The (302̄) surface plane of GePbS₄Tl₂ (P2₁/c, monoclinic) (TlPbGeS₃-terminated, with TlS beneath, from the bulk band edges) was studied in HSE06, where its electron affinity χ equals 3.31 eV.
Within HSE06, the (101̄) surface plane of GeKNdS₄ (P2₁, monoclinic) (Nd-terminated, with S beneath, from the bulk band edges) (remark: 4f levels left out) is found to have an electron affinity χ of 2.40 eV.
The (11-1) surface of Ag2CdSnTe3S (Cm) (ending in Te over Sn, from the bulk band edges) was studied in HSE06, where its electron affinity χ equals 4.68 eV.
The (001) surface plane of BH₂Mn₂NaO₁₁Si₃ (P1̄, triclinic) (terminated by H (out of NaH), with O, B, O, HO, O, O, Na (out of NaH), Si, Si and O beneath, from the bulk band edges) was studied in HSE06, where its electron affinity χ equals 2.64 eV.
The (010) surface plane of beta-Bi₂O₁₁Ti₄ (Bi2O11Ti4-terminated, with Bi2O11Ti4 beneath, from the bulk band edges) was studied in r²SCAN, where its electron affinity χ equals 3.70 eV.
The (111) surface plane of F₆SrZr (Cmme, orthorhombic) (terminated by F (out of SrF), with F, F, Sr (out of SrF) and ZrF beneath, from the bulk band edges) was studied in r²SCAN, where its electron affinity χ equals 2.39 eV.
Within r2SCAN+rVV10, the (33-1) surface of Mg2MnTe3 (Cc) (ending in Mg2MnTe3 over Mg2MnTe3, from the bulk band edges) is found to have an electron affinity χ of 3.42 eV.
Within r2SCAN+rVV10, the (010) surface plane of Ag₃S₂Se₂V (Cmm2, orthorhombic) (terminated by half a layer of Ag, with S beneath, from the bulk band edges) is found to have an electron affinity χ of 5.58 eV.
The (111) surface plane of AlCr₅Se₈ (F4̄3m, cubic) (Cr-terminated, with Al beneath, from the bulk band edges) was studied in r²SCAN, where its electron affinity χ equals 3.53 eV.
Within HSE06, the (010) surface plane of double perovskite IrLa₂MgO₆ (terminated by half a layer of O, with half a layer of O, La, O, MgIr, O, La and 2 O beneath, from the bulk band edges) is found to have an electron affinity χ of 3.52 eV.
The (010) surface plane of C₁₄H₁₆N₂O₈Zn (P1̄, triclinic) (terminated by half a layer of H, with 2 H and O beneath, from the bulk band edges) was studied in r2SCAN+rVV10, where its electron affinity χ equals 3.44 eV.
Within r²SCAN, the (010) surface plane of IrO₉P₃ (P1̄, triclinic) (terminated by half a layer of O, with half a layer of Ir, half a layer of O and O beneath, from the bulk band edges) is found to have an electron affinity χ of 5.16 eV.
Within r2SCAN+rVV10, the (210) surface plane of Cs₃S₃Sb (P2₁3, cubic) (Cs-terminated, with 2 S beneath, from the bulk band edges) is found to have an electron affinity χ of 1.13 eV.
The (010) surface of LiIO3 (Pna21) (ending in O over O, from the bulk band edges) was studied in HSE06, where its electron affinity χ equals 3.12 eV.
The (10-11) surface of CsNiF3 (R-3m) (ending in Cs over F, from the bulk band edges) was studied in r2SCAN+U, where its electron affinity χ equals 1.48 eV.
Within r²SCAN, the (001) surface of ZnNbO3F (C2/m) (ending in O over O and ZnNbF, from the bulk band edges) is found to have an electron affinity χ of 2.96 eV.